DFT results

Task: estimate the DFT (r2SCAN) result for ordered YNi2As1.5P0.5 (space group P-4m2).
Answer: 4p orbital population per As atom (occupied states) 3.8, normalized first moment of the occupied As 4p projected density of states about E_F -4.64 eV, 3p orbital population per P atom (occupied states) 3.7 and normalized first moment of the occupied P 3p projected density of states about E_F -4.85 eV

Task: estimate the hybrid DFT (HSE06) result for RuVP (space group P21/m).
Answer: computed band gap E_g 0.00 eV

Q: What does r2SCAN+rVV10 give for C8H8Cl3N3O4S2 (space group P-1)?
A: The energy offset between the first and second valence bands is 0.02 eV.

Q: What does r2SCAN+rVV10 give for FeVSe3 (space group P1)?
A: The Fe–Se nearest-neighbor distance is 2.34 angstrom and the V–Se nearest-neighbor distance is 2.47 angstrom.

Task: estimate the DFT (r2SCAN) result for Sn4AlLa2Li3 (space group P-4m2).
Answer: Al quadrupolar coupling magnitude 0.673 MHz and highest-frequency Al NQR line 0.202 MHz

Q: What does DFT (r2SCAN) give for Zn9PdRh2 (space group P4/mmm)?
A: The V/N is 13.6 Å³ per atom.

Q: What does DFT (r2SCAN) give for Ni12Y2As7 (space group P-6)?
A: The maximum ρλ over the transport axes is 50.0 ×10⁻¹⁶ Ω m².

Task: estimate the DFT (r2SCAN) result for Al2Pt2ZrMg (space group P-3m1).
Answer: V/N 16.7 Å³ per atom